{"formula": "LaIr2B2N", "sg": "No. 139", "case": "Ir-site Pb (PbIr), 1 in 10", "xc": "rev-vdW-DF2", "mean density of states in a window of roughly ±0.4 eV centred on E_F [states/eV per atom]": 0.304}
{"formula": "Nb8Ni", "sg": "I4/mmm", "case": "(100) surface, 14.3 Å film", "xc": "HISS", "theoretical E_gap [eV]": 0.00}
{"formula": "HfTa2NbC4 (11-20) surface", "sg": "No. 160", "case": "4.8 Å film", "xc": "HISS", "work function Φ [eV]": 3.92}
{"formula": "Ge7C", "sg": "Imm2", "case": "neutral C-on-Ge antisite (site 2 of 7), 32-atom cell, C-rich", "xc": "PBEsol", "formation energy E_f [eV]": 2.60}